Q: What does HSE06 give for the Si-H pair (Si_Hf–H_i) in ordered Hf0.5Zr0.5O2 [Pc] (polar orthorhombic phase, Hf and Zr in alternate (001) planes, charge 0, spin 1/2, about C1 symmetry, nucleus: O with 1 H at 1.00 Å, 2 Zr at 2.17 to 2.29 Å and 1 Hf at 2.22 Å, 2.81 Å from the atom with the most spin) (remark: this charge is never the stable one)?
A: The net p spin on the atom (in its PAW sphere) is 0.072 electrons.

Task: estimate the GGA-PBEsol result for the band of the O-H stretch of OH bonded to Hf and Si (one mode per cell) at the reacting site before the step O-Hf(NEtMe)(OH)2* + H2O → O-Hf(OH)3* + HNEtMe (earlier: Hf(NEtMe)4 binds at O-H and loses NEtMe as HNEtMe, then H2O replaces the grafted group's NEtMe with OH, releasing HNEtMe (twice)) on α-cristobalite SiO2(101) with 4.9 single silanols per nm² (1.6 nm² cell) (remark: not checked against measurements).
Answer: infrared intensity (per cell, field normal to the surface) 22 km/mol

Task: estimate the HSE06 result for the Nb-H pair (Nb_Hf–H_i) in m-HfO2 (N↑ − N↓ equivalent to 0 μB at q = +2 and 1 μB at q = +1, higher-lying local minimum at q = +1) (remark: the pair isn't bound at some charges).
Answer: transition level above valence band (+2/+1) 3.58 eV and transition level below conduction band (+2/+1) 2.14 eV

Q: What does HSE06-D3(BJ)//r2SCAN+rVV10 give for the etch step (*N)(*O)2Si(NH2) + HCl(g) → (*N)(*O)2SiCl + NH3(g) (HCl replacing NH2) on amorphous Si2N2O with 1.7 NH2, 3.4 OH and 3.4 NH per nm² (at the Si that starts bonded to O at 1.63, O at 1.64, N at 1.71 and N at 1.72 Å, whose 1.71 Å bond breaks, 1.18 nm² cell) (remark: not checked against measurements; its edge-sharing tetrahedra may be unusually reactive; one patch of a glass that a learned potential made; one site of one small amorphous model; the surface is metastable, as it has a lower form)?
A: The reaction energy (from the separated reactants to the separated products) is -0.44 eV, the reaction energy (from the separated reactants to the adsorbed products, before desorption) is -0.99 eV and the desorption energy of the gaseous product is 0.55 eV.

Q: What does DD-PBE0 on HSE06 geometries give for Ti on Mg's site next to interstitial H in MgO [Fm-3m] (charge 0, spin 1/2, about Cs symmetry, nucleus: O with 5 Mg at 2.11 to 2.14 Å and 1 Ti at 2.15 Å, 2.15 Å from the atom with the most spin, mean of 2 alike)?
A: The isotropic ¹⁷O hyperfine coupling a is 1.36 MHz, the axial ¹⁷O hyperfine coupling b (A∥ = a + 2b) is -1.51 MHz, the quadrupole coupling eQVzz/h of ¹⁷O is -0.61 MHz and the net spin on the atom (in its Voronoi cell) is 0.010 electrons.

Task: estimate the r2SCAN+rVV10 result for the reaction As-As + HCl → As-Cl + H-As of one molecule with one As-As bond in As2Se3 glass (at one 2.5 Å bond picked as typical, with the attacked As bonded to 2 Se and 1 As, and the leaving As to 2 Se and 1 As at angles of 89° and 101° to the bond, at the transition state) (remark: a learned potential made the glass; the highest of 2 saddles).
Answer: Bader charge of the attacked As 0.66 e, Bader charge of the leaving As 0.53 e, Bader charge of the molecule's Cl -0.54 e and Bader charge of the transferred H -0.13 e

Q: What does HSE06 on r2SCAN geometries give for a Zn atom (bonded to 4 O; 3.18 Å from the defect) at interstitial H (charge +1; as a hydroxyl; nearest metals Ga at 2.5 Å, Zn at 2.6 Å, Ga at 2.7 Å, In at 2.7 Å and In at 2.8 Å) in amorphous indium gallium zinc oxide with an atomic ratio of In:Ga:Zn = 1:1:2 (remark: such values missed their lab check; a learned potential made the glass; includes a lasting rearrangement of the glass)?
A: The quadrupole coupling C_Q of ⁶⁷Zn is 28.5 MHz.

Task: estimate the r2SCAN+rVV10 result for Sr- and W-codoped o-Hf0.5Zr0.5O2 (Pca2₁), Sr at 6.25% and W at 6.25% of the cation sublattice (no applied stress, one SQS realization with cell contents Hf14Zr14Sr2W2O64).
Answer: mean static permittivity (at fixed strain) 25.7, static permittivity along the long axis a (at fixed strain) 21.7, static permittivity along b (at fixed strain) 28.2 and static permittivity along the polar axis c (at fixed strain) 27.1

Task: estimate the HISS result for the Mg-H pair (Mg_Si–H_i) in 4H-SiC [P63mc] (cubic-like Si lattice site (k), N↑ − N↓ = 2 at charge +1 and 1 at charge 0 (moments in μB), local-minimum but not lowest-energy structure at charge +1) (remark: such values missed their lab check).
Answer: vertical emission energy if radiative (electron capture at charge +1) 2.85 eV, vertical photoionization energy (electron release from charge 0) 3.65 eV and vertical photoionization energy (hole release from charge +1) 0.83 eV

Task: estimate the harmonic transition-state theory on rev-vdW-DF2 result for the reaction Ir(cod)(Cp)* + O* → Ir(cyclo[CCHCHCHCH])(cod)* + OH* on Ir(111) (cod: 1,5-cyclooctadiene) (remark: this method missed its lab check on barriers; an adsorbate's ring lies on the surface, and has nearly left its metal; a lower path, on which other bonds change too, may exist; only an estimate, as no saddle converged).
Answer: log10 of the backward rate constant in s⁻¹ (300 °C, per site at unit coverages) -14.0

Task: estimate the result of a mean-field microkinetic model on r2SCAN+rVV10//rev-vdW-DF2 (worse than guessing on published processes) for thermal ALD of CuAl on Al/Cu-terminated η2-CuAl(001) (axes b < c < a) from [Cu(Me-amd)]2, then Al(CH3)3 (doses: 10 Pa for 2 s then 100 Pa for 10 s, with 5 s purges, Me-amd: N,N'-dimethylacetamidinate) (remark: this model missed its lab check; growth from the precursor alone may be false; the precursor already loosens a ligand as it lands; the model has no sink for the precursor's carbon, so any that stays limits growth; saturation is unsure, as dense layers rebuild the surface; the cycles deposit an excess of the co-reactant's metal, off the film's composition, with solid AlN favoured; the co-reactant alone keeps depositing its own metal).
Answer: net Al growth per cycle (400 °C) 69 atoms/nm² and net Cu growth per cycle (400 °C) 2.9 atoms/nm²

Q: What does LC-ωPBE-D3(BJ)/SMD//B3LYP-D4 give for In–As bond cleavage in In(OH)2(H2O)-AsH2 (a cluster model of InAs) by HF in aqueous solution (no further explicit waters, etchant at 1 mol/L, a second alternative to the lowest path found, a path on which the metal first binds the new group) (remark: this method missed its lab check; the metal has fewer neighbors than in many solids, so may react far more easily than its film; the metal may hold too few waters; ωB97M-V's barriers on metals are below measured ones)?
A: The Gibbs energy barrier at 25 °C (largest rise from the reactants or any minimum reached first) is 115.0 kJ/mol.

Task: estimate the HSE06 result for magnesium and tantalum co-doped Hf0.5Zr0.5O2, monoclinic P21/c polymorph, 3.12% and 6.25% of cation sites respectively (no applied stress, one SQS realization with cell contents Zr15Hf14Ta2MgO64) (remark: not checked against measurements).
Answer: mean optical permittivity 4.40

Q: What does r2SCAN+rVV10 give for monoclinic Y:HfO2 (space group P21/c) with 12.5% Y on the cation sublattice, 3.12% compensating vacancies on the O sublattice and sequential dopant filling of adjacent cation layers perpendicular to the polar phase's c axis (Hf28Y4O62 supercell, cell shape and volume relaxed to zero stress) (remark: not checked against measurements; a more distorted form of the stress-free polar phase is lower)?
A: The energy relative to the polar Pca21 phase is -22.6 meV per formula unit.

Q: What does rev-vdW-DF2 give for an ordered monolayer of the phosphonic acid C7H9O3P (R-PO(OH)2 → RPO3H* + H*, R = benzyl, H* on a surface anion) on clean (10-10) facet of GaN (1-molecule cell, 3.04 molecules/nm²) (remark: protons moved, so the layer isn't quite the equation's product)?
A: The mean number of bonds to the surface is 2 per molecule and the mean bond length from the molecule's O to the surface's Ga is 1.85 Å.

Q: What does RPBE on rescaled rev-vdW-DF2 geometries give for interstitial F in the subsurface of Si-terminated tetragonal WSi2(112) (least strongly bound atom of the F adlayer (4.8 nm⁻², 4 per cell), lowest-energy site at a depth of up to 2.15 Å, other adatoms remaining on the surface) (remark: the same calculation in rev-vdW-DF2 missed its lab check on pure metals; a host atom moved far off its site)?
A: The energy relative to F on the surface is 4.35 eV.

Task: estimate the rev-vdW-DF2 result for solid Fe(C7H9O2)3 (C7H9O2 has SMILES CC(=O)C1=C([O-])CCC1) (molecular solid, P21/c, 4 f.u. per primitive cell, assumed isostructural with the aluminum analogue) (remark: this method missed its lab check on differences between like compounds; this functional's sublimation energies depend on the pseudopotentials).
Answer: static sublimation energy (no vibrations) 189.9 kJ/mol, sublimation enthalpy at 298 K (estimated as the static energy minus 2RT) 184.9 kJ/mol, energy to separate the crystal into unrelaxed molecules 198.5 kJ/mol and energy change of a free molecule on relaxing from its shape in the crystal -8.6 kJ/mol

Task: estimate the HSE06 result for Ir at the Zn position (Ir_Zn) in wurtzite ZnO [P63mc] (q = 0, S = 3/2, approximately C_3v symmetry).
Answer: net spin on all the Ir atoms 2.29 electrons, net spin on all the O atoms 0.63 electrons and net spin on all the Zn atoms 0.08 electrons

Task: estimate the RPBE on r2SCAN geometries result for an extra Be atom in amorphous Ni50Zr50 (relaxed from the largest voids, mean over sites) (remark: not checked against measurements; a learned potential made the glass).
Answer: solution energy (against bulk Be) -0.11 eV

Task: estimate the HSE06 on r2SCAN geometries result for an O atom (bonded to 3 Ga; 3.87 Å from the defect) at interstitial H (charge -1; as H on metal; nearest metals Ga at 1.6 Å, Ga at 2.0 Å, Ga at 2.7 Å, Ga at 2.9 Å and Ga at 2.9 Å) in Ga2O3 in the amorphous phase (remark: such values missed their lab check; a learned potential made the glass; usually not the lowest form at this charge).
Answer: quadrupole coupling C_Q of ¹⁷O 4.45 MHz

Task: estimate the HSE06 result for Rh at the Ge position (Rh_Ge) in tetragonal GeO2 (charge 0, spin 1/2, about D2h symmetry, nucleus: Ge with 6 O at 1.88 to 1.91 Å, 3.44 Å from the atom with the most spin, mean of 4 alike) (remark: the isotropic part lacks core polarization).
Answer: principal ⁷³Ge hyperfine value (smallest in size) 0.45 MHz, principal ⁷³Ge hyperfine value (middle in size) 0.56 MHz and principal ⁷³Ge hyperfine value (largest in size) 0.60 MHz

Task: estimate the r²SCAN result for an In atom (bonded to 5 O and 1 H; to 6 O without the defect; 1.97 Å from the defect) at an O vacancy holding one H (charge +1; as H on metal; the missing O was bonded to 1 In and 2 Ga; nearest metals Ga at 1.7 Å, In at 2.1 Å, Ga at 2.3 Å, Ga at 3.2 Å and Ga at 3.4 Å) in a-In-Ga-O (cation ratio In:Ga = 1:5) (remark: not checked against measurements; a learned potential made the glass; without the cell's charged background, about 0.2 eV higher per unit of positive charge; with the core hole its sign may differ).
Answer: initial-state In 1s binding-energy shift (relative to its element's mean in the defect-free film) 0.69 eV and initial-state In 1s binding-energy shift (relative to the same atom without the defect) 0.63 eV

Q: What does r2SCAN+rVV10//rev-vdW-DF2 give for one more CO adsorbate on a Rh(211) slab preloaded with 9.4 CO per nm² (surface cell area 1.07 nm²) (remark: the same calculation in rev-vdW-DF2 missed its lab check on clean surfaces; the slab's lower magnetic state isn't used)?
A: The adsorption energy (negative if bound) is -1.79 eV and the change in adsorption energy from the clean surface (positive if weaker) is 0.58 eV.

Task: estimate the HSE06 on r2SCAN geometries result for a Zn atom (neighbours O at 1.84, 1.92 and 1.93 Å; nearest metal Zn at 2.79 Å; 2.15 Å from the defect) at an O vacancy (charge +2; the missing O was bonded to 2 In and 2 Zn; nearest metals Zn at 2.2 Å, In at 2.5 Å, Zn at 2.6 Å, In at 2.6 Å and Zn at 3.3 Å) in a-In-Zn-O (cation ratio In:Zn = 1:2) (remark: such values missed their lab check; a learned potential made the glass).
Answer: quadrupole coupling C_Q of ⁶⁷Zn 51.1 MHz and field-gradient asymmetry η 0.53

Task: estimate the r2SCAN+rVV10 result for the reaction NH3(g) → N(surface) + 3/2 H2(g) on N-covered Ag(111) at a coverage of 1.2 N atoms/nm², starting from the clean surface (0.86 nm² surface cell) (remark: this method missed its lab check).
Answer: mean reaction energy (from zero up to this coverage) 3.88 eV

Q: What does HSE06 on r2SCAN geometries give for an O atom (bonded to 2 In and 3 Zn; 2.96 Å from the defect) at interstitial H (charge -1; as H on metal; nearest metals In at 1.8 Å, Zn at 2.7 Å, In at 2.8 Å, Zn at 2.9 Å and Zn at 2.9 Å) in a-In-Zn-O (cation ratio In:Zn = 1:5) (remark: such values missed their lab check; a learned potential made the glass; usually not the lowest form at this charge; includes a lasting rearrangement of the glass)?
A: The quadrupole coupling C_Q of ¹⁷O is 1.99 MHz.

Q: What does r2SCAN-D4/SMD//B3LYP-D4 give for the attack of HF2⁻ on SiF3-OAl(OH)2(H2O) (a cluster representing aluminum silicate) that breaks the Si–O bond in water (extra explicit H2O: 3, etchant: 1 M, path: second alternative to the lowest found, mechanism: associative) (remark: this method missed its lab check; the metal has fewer neighbors than in many solids, so may react far more easily than its film; the metal may hold too few waters; forms with a further bridge, which can be much lower, were left out)?
A: The Gibbs energy barrier at 25 °C (largest rise from the reactants or any minimum reached first) is 51.0 kJ/mol.

Q: What does PBE0-D3(BJ)//ωB97X-D3(BJ) give for an intermediate species in the vapor-phase ligand exchange of ReF6 with AlI3 producing ReF5I and AlFI2 (spin doublet, holding both the reactant bond and the product bond) (remark: not checked against measurements; strong spin-orbit coupling is left out)?
A: The enthalpy at 298 K relative to the separated reactants is -18.3 kJ/mol.

Q: What does PBEsol (partly with r2SCAN force constants) + T-matrix and Boltzmann transport give for Zn on Si's site in beta-Si3N4 [P63/m] (neutral, 2 unpaired electrons, 1e20 defects/cm³) (remark: the same calculation in r2SCAN missed its lab check; leaves out scattering by the defect's spin or reorientation; this method makes the pure crystal's conductivity far too high; the force constants are rough; sensitive to a small gap between the defect's levels)?
A: The mean phonon-defect scattering rate from the mass change alone (2 THz) is 0.31 ns⁻¹, the mean phonon-defect scattering rate from the mass change alone (3 THz) is 2.2 ns⁻¹, the mean phonon-defect scattering rate from the mass change alone (4 THz) is 6.6 ns⁻¹, the mean phonon-defect scattering rate from the mass change alone (6 THz) is 61 ns⁻¹, the mean phonon-defect scattering rate from the mass change alone (8 THz) is 54 ns⁻¹ and the mean phonon-defect scattering rate from the mass change alone (12 THz) is 43 ns⁻¹.

Q: What does rev-vdW-DF2 give for the surface reaction Ta(CH3)2(NH2)Cl2* → Ta(CH3)(NH2)Cl2* + CH3* on the N termination of ε-phase TaN(10-11)?
A: The magnitude of the transition state's imaginary frequency (rigid slab) is 95 cm-1 and the net Bader charge on the adsorbate in the transition state is -0.85 e.

Task: estimate the PBEsol on HSE06 geometries result for substitutional Co (Co_C) in diamond (C) (charge -1, spin 1, about C3v symmetry, nucleus: C with 3 C at 1.51 to 1.52 Å and 1 Co at 1.76 Å, 1.76 Å from the atom with the most spin).
Answer: isotropic ¹³C hyperfine coupling a -10.5 MHz, axial ¹³C hyperfine coupling b (A∥ = a + 2b) -0.32 MHz and net spin on the atom (in its Voronoi cell) -0.006 electrons

Q: What does transition-state theory with Eckart tunneling on ωB97M-V//ωB97X-D3(BJ) give for the protonolysis reaction Ga(C2H5)(OH)2(g) + H2O(g) → Ga(OH)3(g) + C2H6(g) (remark: this method missed its lab check on rates)?
A: The log10 of the rate constant in cm³ molecule⁻¹ s⁻¹ (100 °C, high-pressure limit) is -23.1, the log10 of the rate constant in cm³ molecule⁻¹ s⁻¹ (200 °C, high-pressure limit) is -21.1, the log10 of the rate constant in cm³ molecule⁻¹ s⁻¹ (300 °C, high-pressure limit) is -19.8 and the log10 of the rate constant in cm³ molecule⁻¹ s⁻¹ (400 °C, high-pressure limit) is -18.8.